Simulation summary

Q: What does B2GP-PLYP-D3(BJ)//ωB97X-D3(BJ) give for the reaction La(NH$_2$)(g) → La(g) + NH$_2$(g) (remark: not checked against measurements; spin-contaminated; an atom's spin-orbit lowering may be too small)?
A: The BDE at 0 K is 4.09 eV.

Task: estimate the PBE0-D3(BJ)//ωB97X-D3(BJ) result for gas-phase TaO(OH)$_3$ fragmenting into Ta(OH)$_3$ and atomic oxygen (remark: not checked against measurements).
Answer: BDE at 0 K 8.02 eV

Task: estimate the ωB97M-V//ωB97X-D3(BJ) result for gas-phase Pt(CO)$_2$(PF$_3$) fragmentation yielding Pt(CO)(PF$_3$) and CO (remark: not checked against measurements).
Answer: BDE at 0 K 1.10 eV

Task: estimate the PBE0-D3(BJ)//ωB97X-D3(BJ) result for the gas-phase dissociation TaF5(PMe3) → TaF4(PMe3) + F (remark: not checked against measurements).
Answer: BDE at 0 K 6.09 eV

Task: estimate the PBE0-D3(BJ)//ωB97X-D3(BJ) result for the gas-phase dissociation ReO(NMe2) → Re(NMe2) + O (remark: not checked against measurements).
Answer: BDE at 0 K 6.88 eV

Q: What does r2SCAN-D4//ωB97X-D3(BJ) give for the gas-phase dissociation PCl2(SMe) → PCl2 + SMe (remark: not checked against measurements)?
A: The BDE at 0 K is 2.53 eV.

Task: estimate the PBE0-D3(BJ)//ωB97X-D3(BJ) result for gas-phase IrOF$_4$ fragmenting into IrOF$_3$ and atomic fluorine (remark: not checked against measurements).
Answer: BDE at 0 K 2.61 eV

Q: What does r2SCAN-D4//ωB97X-D3(BJ) give for gas-phase BFBr$_2$ fragmenting into BFBr and atomic bromine (remark: not checked against measurements)?
A: The BDE at 0 K is 4.22 eV.